Simulation summary

copper (Fm-3m), Co-S pair (Co on Cu's site and S on Cu's site), supercell, N_sites = 108 by DFT (r2SCAN) (remark: this method missed its lab check on indium's pairs in Cu and Ag; a lower filling of the d orbitals may be missing) -> binding energy of the lowest-energy configuration found (positive = attractive) 0.027 eV
Nb adatom on a free-standing 1T-SnS₂ monolayer with a nearest-neighbour S divacancy across the layer, one vacancy in the top and one in the bottom face by RPBE on r²SCAN+rVV10 geometries (remark: the same calculation in r2SCAN+rVV10 missed its lab check; a lower state that displaces an atom of the sheet isn't counted) -> E_sheet + E_free atom − E_sheet+atom at the most stable site 6.13 eV, ΔE at the most stable site, relative to an adatom on the defect-free sheet -0.97 eV
ruthenium monoaluminide (Pm-3m), Mn-Mn pair (Mn on Al's site), CsCl-type structure, 108-site supercell, pair separation 4.23 Å (ideal site separation 4.22 Å), 2 shared host neighbours, antiparallel moments by RPBE on rescaled r²SCAN geometries (remark: not checked against measurements; the lone Mn would take another site where the host is poor in Ru) -> binding energy of the complex (positive if association is favoured) 0.002 eV
single V atom on freestanding 1H-MoTe₂ monolayer with one Te vacancy in the top Te layer by r²SCAN+rVV10 (remark: this method missed its lab check) -> E_sheet + E_free atom − E_sheet+atom at the most stable site 4.49 eV, energy change on moving one V atom from the bulk to its most stable site 0.43 eV, ΔE at the most stable site, relative to an adatom on the defect-free sheet -2.64 eV
aluminium (Fm-3m), Mn-N pair (Mn on Al's site and interstitial N), 108-site cell, d_pair = 3.43 Å, 2 host neighbors in common, CN(N–Al) = 4 by RPBE on rescaled r²SCAN geometries (remark: not checked against measurements; may not be converged with the k-mesh) -> binding energy of the complex (positive if association is favoured) -0.079 eV
Mg/GaSe monolayer with one upper-face Se monovacancy (one Mg atom, no substrate) by HSE06+rVV10 on r²SCAN+rVV10 geometries (remark: the same calculation in r2SCAN+rVV10 missed its lab check; may not be converged; a lower state that displaces an atom of the sheet isn't counted) -> E_sheet + E_free atom − E_sheet+atom at the most stable site 0.86 eV, ΔE at the most stable site, relative to an adatom on the defect-free sheet -0.66 eV
Mo (Im-3m), Al-H pair (Al on Mo's site and interstitial H), 108-site supercell by PBEsol on rescaled r²SCAN geometries (remark: not checked against measurements) -> binding energy of the lowest-energy configuration found (positive = attractive) 0.102 eV
elemental ruthenium (P6₃/mmc), Si-C pair (Si on Ru's site and interstitial C), 96-atom host supercell, defects separated by 2.05 Å, no host atom adjacent to both, 5 ruthenium atoms next to the carbon by RPBE on rescaled r²SCAN geometries (remark: not checked against measurements; the interaction reaches far, so further shells and periodic images may matter) -> binding energy of the complex (positive if association is favoured) -0.190 eV
cobalt metal (Fm-3m), N-N pair (interstitial N), 108-site supercell, N–N distance 4.96 Å, no shared host neighbors, each N coordinated by 6 Co by PBEsol on rescaled r²SCAN geometries (remark: not checked against measurements) -> binding energy of the complex (positive if association is favoured) -0.048 eV
Ag (Fm-3m), In-Ni pair (In on Ag's site and Ni on Ag's site), 108-site supercell, 4.12 Å apart, on lattice sites 4.11 Å apart, sharing 4 host neighbours by RPBE on rescaled r²SCAN geometries (remark: the same calculation in r2SCAN missed its lab check on indium's pairs in Cu and Ag; may not be converged with the k-mesh) -> binding energy of the complex (positive if association is favoured) -0.031 eV
single Hf atom on freestanding 1H-MoTe₂ monolayer with one Te vacancy in the top Te layer by rev-vdW-DF2 on r²SCAN+rVV10 geometries (remark: the same calculation in r2SCAN+rVV10 missed its lab check) -> E_sheet + E_free atom − E_sheet+atom at the most stable site 6.93 eV, penetration transition-state energy vs. free atom -4.46 eV, ΔE at the most stable site, relative to an adatom on the defect-free sheet -5.08 eV, energy relative to an adatom on the pristine sheet at the transition state for passing through -2.61 eV
one Cl atom on suspended 1H-WS₂ monolayer with a closest-spaced top–bottom pair of S vacancies by rev-vdW-DF2 on r²SCAN+rVV10 geometries (remark: barely checked against measurements) -> atomic binding energy at the strongest binding site (free-atom reference, exothermic positive) 3.24 eV, E(adsorbed) − E(sheet) − ½E(Cl₂), deepest site -1.83 eV, ΔE vs a pristine-sheet adatom (deepest site) -2.28 eV